Computed values

- InGaZnO4 (P2/m), V_Ga–Sn_In, with its cations ordered, in its lowest form at each charge: DD-r²SCAN (remark: the supercell may bias an open shell's anisotropy; not checked against measurements) lowest principal value of the force dipole tensor at defect charge q = -1, Fermi level at the top of the valence band (positive when it dilates the crystal) 0.7 eV, middle eigenvalue of the elastic dipole tensor, charge state -1, E_F at the valence band maximum (positive for lattice expansion) 4.2 eV, highest principal component of the elastic dipole tensor, P_max (charge state -1, Fermi level at the valence band maximum, positive for expansion of the host) 6.5 eV
- SiC (P63mc), 4H polytype, in uniaxial strain normal to (10-10), lateral lattice held: DFT (r2SCAN) E_strain at tensile strain ε = 1.2% 2.4 meV/atom, E_strain at tensile strain ε = 3% 14.5 meV/atom, E_strain at tensile strain ε = 6% 55.8 meV/atom, E_strain at tensile strain ε = 9% 119.7 meV/atom, E_strain at tensile strain ε = 12% 201.6 meV/atom, E_strain at tensile strain ε = 15% 296.2 meV/atom
- GaP, Cu_Ga center: r²SCAN with HSE06 band edges (remark: less sure for a partly filled d or f shell; this method missed its lab check) (2-/-) CTL above the VBM 1.02 eV, (2-/-) CTL below the CBM 1.24 eV
- amorphous Si3N4 with 4.3 NH2 and 4.3 NH per nm², SiH4 adsorbed, 1.16 nm² cell, gas at 10 Pa: transition-state theory on HSE06-D3(BJ)//r²SCAN+rVV10 (remark: not checked against measurements; one patch of a glass that a learned potential made; the slab has a lower form) log10(equilibrium coverage) of the molecularly adsorbed species at 250 °C, as a fraction of sites and with reactions neglected -6.5
- amorphous SiO2 with 4.1 OH/nm², reaction APTES → C9H22NO3Si* + H* (by N-H scission, opening one of the surface's Si-O bonds; APTES = (3-aminopropyl)triethoxysilane), 1.45 nm² cell: r²SCAN+rVV10 (remark: one patch of a glass that a learned potential made; the slab has a lower form) Bader charge of the reacting Si atom at the transition state 3.32 e, Bader charge of the reacting O atom at the transition state -1.54 e, Bader charge of the reacting N atom at the transition state -1.50 e, Bader charge of the reacting H atom at the transition state 0.54 e
- B_Nb in NbSi2(10-12) (Si-terminated, site depth 0.7 Å), B relaxes off the site: BEEF-vdW on rescaled rev-vdW-DF2 geometries (remark: the same calculation in rev-vdW-DF2 missed its lab check on pure metals; metastable, as the impurity lies over 1 eV lower away from the site; reference state: metastable, as the impurity lies lower away from the site) segregation energy E_seg with respect to the same type of site at a depth of 4.1 Å (negative if this site is favoured) -1.76 eV
- a-WO3 surface (4.1 OH nm⁻²) representing the native oxide of tungsten, reaction O-H* + Ru(EtCp)2 → O-Ru(EtCp)* + EtCpH (Ru(EtCp)2 = bis(ethylcyclopentadienyl)ruthenium) at a full inhibitor layer of bis(dimethylamino)dimethylsilane (bound by SiMe2(NMe2)2 + 2 H* → SiC4H13N* + C2H7N; 2.0 per nm²), less one molecule per cell,, 1.46 nm² cell, gas at 10 Pa: transition-state theory on r²SCAN+rVV10 (remark: not checked against measurements; from a constrained structure, not a true saddle; one patch of a glass that a learned potential made; with estimated vibrations) Arrhenius activation energy E_a with the adsorbed state as initial state, T = 250 °C 1.86 eV, log10 A (s⁻¹), reaction from the adsorbed state, 250 °C 13.2, log10(k/s⁻¹) from the adsorbed state at 250 °C -4.7, base-10 logarithm of the reverse rate coefficient in s⁻¹ at 250 °C 12.7, log10 of the reaction probability per surface collision at 250 °C -13.5
- amorphous HfO2 with 6.7 OH groups/nm², N atom (bonded to 2 C and Hf; one of 2 alike) of intact adsorbed Hf(NMe2)4, coverage 0.84 per nm²: r²SCAN+rVV10 (remark: one small patch, and a learned potential made the glass; at best metastable, as a reacted form is lower; a bond of the surface opens) r(N-C) 1.45 Å, r(N-Hf) 2.07 Å, vertical offset Δz from the highest non-H atom of the pre-adsorption surface 3.6 Å
- clean Mo(110), reaction OctPO3H2 → C8H18O3P* + H* (by C-H scission; OctPO3H2 = octylphosphonic acid), 1.54 nm² cell: r²SCAN+rVV10 (remark: this method missed its lab check on barriers) transition-state level, with the zero of energy at the separated reactants -1.75 eV
- diamond cubic Si (Fd-3m), F migration by the interstitial mechanism, path: the lowest for long-range travel, charge -1: DFT (r2SCAN) (remark: this method missed its lab check) migration volume ΔV_m = ∂E_m/∂P 0.6 Å^3, biaxial strain sensitivity of the activation energy for migration, (001) plane, tension positive -4 meV/%, lower limit over orientations of the slope of hopping barrier versus tensile strain, uniaxial loading along [110] -41 meV/%, maximum strain derivative of the migration barrier over orientations, uniaxial stress along [110] (tensile strain positive) 37 meV/%
- gas-phase dissociative attachment (e + InF(OH) → OH⁻ + InF): B2GP-PLYP-D3(BJ)//ωB97X-D3(BJ) (remark: not checked against measurements) thermodynamic energy threshold E_thr at 0 K -0.31 eV
- elementary reaction Ta(NH2)Cl5* + H* → Ta(NH2)Cl4* + HCl* on ε-TaN(10-11) with N termination: harmonic transition-state theory on r²SCAN+rVV10//rev-vdW-DF2 (remark: the same calculation in rev-vdW-DF2 missed its lab check on barriers; only an estimate, as no saddle converged; a reactant or product has no intact minimum) base-10 logarithm of the per-site forward rate constant in s⁻¹ at 200 °C and unit coverages -25.7, base-10 logarithm of the per-site forward rate constant in s⁻¹ at 300 °C and unit coverages -18.8, base-10 logarithm of the per-site forward rate constant in s⁻¹ at 400 °C and unit coverages -14.0
- RuCl(CO)3 + AlH3Cl → RuHCl(CO)3 + AlH2Cl reaction with all species adsorbed on Al-terminated RuAl(100): RPBE//rev-vdW-DF2 (remark: only an estimate, as no saddle converged) barrier height from the separately adsorbed reactants 0.93 eV
- isolated neutral K–Ba diatomic system, lowest electronic state found, relative to the separate atoms: scalar-relativistic MP2 (remark: not checked against measurements) interaction energy at a separation of 0.4 Å 3329.0 eV, interaction energy at a separation of 0.45 Å 2431.7 eV, interaction energy at a separation of 0.5 Å 1817.8 eV, interaction energy at a separation of 0.6 Å 1037.4 eV, interaction energy at a separation of 0.7 Å 630.1 eV, interaction energy at a separation of 0.8 Å 409.5 eV
- clean Co(0001), reaction AcOH → OAc* + H* (by O-H scission; AcOH = acetic acid), 0.84 nm² cell, gas at 10 Pa: transition-state theory on rev-vdW-DF2//r²SCAN+rVV10 (remark: this method missed its lab check on sticking probabilities) Arrhenius activation energy E_a with the adsorbed state as initial state, T = 250 °C 0.32 eV, log10(k/s⁻¹) from the adsorbed state at 250 °C 9.6, base-10 logarithm of the reverse rate coefficient in s⁻¹ at 250 °C 3.0, log10 of the reaction probability per surface collision at 250 °C -0.8
- isolated neutral Na–I diatomic system, lowest electronic state found, relative to the separate atoms: scalar-relativistic r²SCAN (remark: not checked against measurements) interaction energy at a separation of 1.1 Å 65.20 eV, interaction energy at a separation of 1.2 Å 43.62 eV, interaction energy at a separation of 1.3 Å 29.87 eV, interaction energy at a separation of 1.4 Å 20.69 eV, interaction energy at a separation of 1.5 Å 14.23 eV, interaction energy at a separation of 1.6 Å 9.481 eV
- Cl interstitial in amorphous In-Ga-O (In:Ga = 1:1), at a site where it rests at charge -1 as a chloride ion, with Cl bonded to In at 2.47 Å, In at 2.80 Å, Fermi level at the conduction band minimum, against ½Cl2: DD-PBE0 (remark: a learned potential made the glass; not checked against measurements; one site in one model; includes a lasting rearrangement of the glass) energy of formation for charge state -1 -0.52 eV
- short-circuited metal-ferroelectric-metal stack of orthorhombic Pca2_1 ZrO2(001) with SrO-terminated SrVO3(001) on both sides, 8 cation planes thick, cubic perovskite SrVO3 strained to fit the film, abrupt single-domain model, polarization counted from cubic fluorite, planes counted from the interface that the polarization points away from: r²SCAN+rVV10 (remark: not checked against measurements; the electrode is strained by up to 6.3%) average Bader charge of the cations in cation plane 7 2.68 e, average Bader charge of the cations in cation plane 8 2.61 e
- Cu (Fm-3m), (3 3 -1) free surface, unreconstructed, vicinal to (110): RPBE on rescaled PBEsol geometries (remark: not checked against measurements) surface energy σ 1.3 J/m2
- indium-doped wurtzite GaN (33.3% of cation sites), (0001) film at +2% biaxial strain, one quasi-random Ga32In16N48 cell: DFT (r2SCAN) (remark: not checked against measurements) ε_⊥(0) relative to c at fixed strain 11.52, static dielectric constant parallel to c at constant strain, ε_∥^S 12.35
- In–P bond cleavage in InCl2(H2O)-PH2 (a cluster model of InP) by H3PO4 in aqueous solution, 3 further explicit waters, etchant at 1 mol/L, a path on which the metal first binds the new group: PBE0-D3(BJ)/SMD//B3LYP-D4 (remark: this method missed its lab check; includes the metal's uptake of water; the metal may hold too few waters) ΔG_RC relative to isolated reactants (T = 25 °C) 9.9 kJ/mol, activation free energy from the separated reactants to the first transition state (In–O bond formation) at 25 °C 27.9 kJ/mol, ΔG(INT1) at 25 °C relative to separated reactants (scissile bond intact, incoming non-water ligand coordinated to the metal) -14.6 kJ/mol, free energy at 25 °C of the second activated complex (2 hydrogen transfers) relative to the sum of the individual reactant free energies 36.1 kJ/mol, G(INT2) − G(separated reactants) at 25 °C (bond intact, new non-aqua ligand on the metal) -0.7 kJ/mol, Gibbs free energy of TS3 (In-P bond cleavage) relative to the separated reactants at 25 °C 24.9 kJ/mol
- Si:ZrO2, tetragonal P42/nmc, 3.12% cation-site substitution with 3.12% O-site vacancies that are not charge-compensated, stress-free, one quasi-random Zr31SiO62 cell: DFT (LDA) (remark: not checked against measurements) calculated energy band gap (counting any defect levels) 1.1 eV
- *SiH2I2 → *SiH2I + *I on Mo3Si(110) (Si-terminated): rev-vdW-DF2 (remark: this method missed its lab check; it probably has a faster way to split) E_a from the adsorbed reactant 0.15 eV, transition-state energy relative to the gas-phase reactant -1.72 eV
- gaseous tris(dimethylamino)(methyl)silane (SiMe(NMe2)3), C atom (bonded to 3 H and Si), isolated molecule: r²SCAN on r²SCAN+rVV10 geometries Bader effective charge of carbon in the ground state -0.66 e, atoms-in-molecules (AIM) charge on C with the core vacancy present and its charge counted -1.38 e